Cu3Ga3Se2Te4 (Cc, No. 9), S-on-Se substitution (site 1 of 2), 1 in 4 by HSE06 -> computed largest E_g near the Fermi energy 1.099 eV, computed energy gap between occupied and unoccupied states 1.099 eV
USeTe (Pnma), (110) surface, 5.5 Å film by LDA -> work function 4.95 eV
AlSb (Cm), (010) surface, 9.6 Å film by PBEsol -> work function 4.32 eV; vs experiment: AlSb (zincblende, F-43m): work function 4.86 eV
SbS2 (C2/m, No. 12) by SCAN0 -> computed largest E_g near the Fermi energy 2.568 eV, computed energy gap between occupied and unoccupied states 2.568 eV
Pd14AuBi (P4/mmm, No. 123), neutral Bi antisite on the Pd site (site 5 of 5), 32-atom cell, from the pure elements by r²SCAN -> formation enthalpy -0.66 eV
Hf2GaN (R3m, No. 160) by PET-MAD-S 1.6 (machine-learned potential) -> stiffness matrix element C44 104.4 GPa, Poisson's ratio (Voigt–Reuss–Hill average) 0.218, v_L (polycrystal) 4.955 km/s, transverse sound velocity v_t of the polycrystalline aggregate 2.977 km/s, elastic Debye temperature θ_D 393.1 K
ScTiNi (P-62m), (10-10) surface, 3.6 Å film by HSE06 (remark: doubtful: it includes the strain energy of another functional's geometry) -> specific surface energy 1.81 J/m²
K4AgCl5 (I4, No. 79), (100) slab, 19.1 Å film by HSE06 -> specific surface energy 0.15 J/m²